Computed values

* tetragonal Hf3TiIn2Al2 (I4mm, #107): DFT (LDA) (remark: doubtful: it includes the strain energy of another functional's geometry) E_mix (ref. Ti2InAl and Hf2InAl, both P4/mmm) 5.786 meV/atom